DFT results

[hybrid DFT (HSE06)] VWO4 (Pbcn): net magnetic moment μ = 0.00 μB/atom
[DFT (r2SCAN)] CuMnGaS3 (Cm): net magnetic moment μ = 0.00 μB/atom
[r²SCAN+U] YFeW2O8 (P-1): net magnetic moment μ = 0.00 μB/atom
[DFT (r2SCAN)] Mg6Fe23 (Fm-3m): net magnetic moment μ = 2.00 μB/atom
[DFT (r2SCAN)] Ti6AuGa5 (Immm) (remark: the magnetic order is undecided): net magnetic moment μ = 0.00 μB/atom
[r²SCAN+U] SrCo2V2O8 (strontium cobalt vanadate) (I4_1cd): net magnetic moment μ = 0.00 μB/atom
[DFT (r2SCAN)] Ba4Ta2O9 (P63/m): net magnetic moment μ = 0.00 μB/atom
[hybrid DFT (HSE06)] Rb2CeO3 (C2/m): net magnetic moment μ = 0.00 μB/atom
[r²SCAN+rVV10] ordered Cs0.6Li0.4Cl (Imm2): net magnetic moment μ = 0.00 μB/atom
[r²SCAN+rVV10] calcium ferrite-type strontium indium oxide: net magnetic moment μ = 0.00 μB/atom
[hybrid DFT (HSE06)] CuV5O12 (C2) (remark: the magnetic order is undecided): net magnetic moment μ = 0.00 μB/atom
[DFT (r2SCAN)] Ti4VN4 (I4/m): net magnetic moment μ = 0.15 μB/atom